Computed values

CoNiSn (F4̄3m) | PET-OMat-S (machine-learned potential) (remark: not the ground state) | energy of formation: 0.14 eV per atom
Mn₄NbTi (F4̄3m) | LDA+SOC | theoretical band gap: 0.00 eV
BaSiO3 (P212121) | SCAN0 | onset of strong absorption (10 per μm): 8.470 eV | reflectance at 589 nm: 5.720 % | refractive index at 589 nm: 1.629 | extinction coefficient at 589 nm: 0.000 | refractive index at 193 nm: 1.775 | extinction coefficient at 193 nm: 0.000 [expt.: refractive index = 1.67]
CoCu3 (Cmcm), spins up-down-up-down | HISS | net moment: 0.00 μB per atom
O₂Si (P6₃22), [11̄00] axis strained by -3%, remaining dimensions unchanged | r²SCAN (remark: doubtful) | hole mass (harmonic mean over directions): 1.960 m_e
CuO₃Pt (Cmmm) | PBEsol+SOC | density of states within about 0.2 eV of the Fermi level: 0.508 states/eV per atom
AgAu₂CaIn₃Y₂ (Ima2) | PBEsol | density of states within about 0.4 eV of the Fermi level: 0.463 states/eV per atom | energy relative to the Amm2 order: -4.207 meV/atom
Al4As3Sb (I212121) | PBEsol | volume: 24.4 Å³ per atom
Be₂Cd₃Se₃Te₂ (R3m) | PET-OMat-S (machine-learned potential) | bulk modulus: 45 GPa
Au4Pt3 (Imm2) | GAM | density of states within about 0.2 eV of the Fermi level: 0.690 states/eV per atom
O (C2/m), at 1.5 GPa | HSE06+D3(BJ) (remark: doubtful) | mean electron mass: 1.15 electron masses
rock salt AlSb | PET-OMat-S (machine-learned potential) | energy relative to the Pa-3 structure: 111.5 meV/atom
ordered ZrAl₁.₅Ga₀.₅ (Fmmm) | r²SCAN | density: 5.196 g/cm³ | lattice constant a: 6.490 Å | lattice constant b: 8.709 Å | lattice constant c: 15.07 Å | mean distance from the Al site to its 3 nearest neighbours: 2.516 Å
AlAs₅B₂Ga₂ (Cm), -0.5% equibiaxial strain in (010) | PBEsol | energy relative to the unstrained cell: 0.709 meV/atom | mean in-plane stress, positive in tension: -1.109 GPa
Sr2HgGe (Pm-3m) | PET-OMAD-S (machine-learned potential) | energy of formation: -0.54 eV per atom
Co6HfTaTiSi6 (Fmm2), at 15 GPa | r²SCAN+SOC | density of states within about 0.4 eV of the Fermi level: 0.430 states/eV per atom